DFT results

| formula | space group | case | functional | remark | result |
|---|---|---|---|---|---|
| Co3Si | Pm-3m, No. 221 | - | PBEsol | without LO-TO splitting | highest Γ-point phonon frequency 355 1/cm |
| FeTaO4 | F222 | - | HISS | - | cell volume per atom 12 Å³/atom |
| MnAl | P4/mmm, No. 123 | - | PBEsol+SOC | - | total magnetic moment per atom 0.9 μB/atom |
| ordered Ga0.2Al0.8P0.2As0.8 | Imm2, No. 44 | P = 6 GPa | PBE0 | - | theoretical band-gap energy 2.6 eV |
| PtNi5 | P-6m2, No. 187 | (0001) in-plane biaxial strain of -0.75% | MEAM (force field) | without LO-TO splitting | highest Γ-point phonon frequency 293 1/cm |
| MgSc2HfN4 | P2/m, No. 10 | - | PBEsol | - | Θ_D (elastic) 730.4 K |
| KRb2BP2 | I4/mmm, No. 139 | - | TASK | - | theoretical lowest direct bandgap 3.401 eV |
| Tl2HfBr2I4 | C2/m, No. 12 | - | PET-OMat-S (machine-learned potential) | - | cell volume per atom 42 Å³/atom |